DFT results

| Crystal | Case | Theory | Remark | Result |
|---|---|---|---|---|
| rutile TiO2 with 2 Ti replaced by Mg and 4 by Sb in a supercell of 12 formula units | lowest arrangement found, stress-free, space group Pmmn | r2SCAN+rVV10 | not checked against measurements | average Ti bond length 1.945 Å; minimum Ti bond distance d_min 1.860 Å; ECN of Ti 5.6; maximum displacement d_max of Ti from its ideal site 0.17 Å; average Sb bond length 1.984 Å; minimum Sb bond distance d_min 1.953 Å |
| rutile (101) TiO2/SnO2 SL | 1 and 3 cation planes in turn, stress-free, space group Pc | r2SCAN+rVV10 | not checked against measurements | average Ti bond length 1.958 Å; minimum Ti bond distance d_min 1.879 Å; ECN of Ti 5.6; maximum displacement d_max of Ti from its ideal site 0.14 Å; average Sn bond length 2.057 Å; minimum Sn bond distance d_min 2.040 Å |